DFT results

Calculations on Al$_{4}$SiO$_{8}$ (space group C2/m) (temperature: 900) with Boltzmann equation in r2SCAN yield an average lattice thermal conductivity at 900 K from the Boltzmann transport equation with r2SCAN of 8.28 W m-1 K-1, a worst-direction phonon thermal conductivity k$_{ph}$ at 900 K (Boltzmann transport, r2SCAN) of 5.37 W m-1 K-1, a ratio of maximum to minimum directional lattice thermal conductivity at 900 K from the Boltzmann transport equation with the r2SCAN functional of 2.25, a mean relative phonon linewidth at 900 K (BTE, r2SCAN) of 3.94 % and a relative coherence contribution to the lattice thermal conductivity at 900 K (BTE, r2SCAN) of 16.07 %.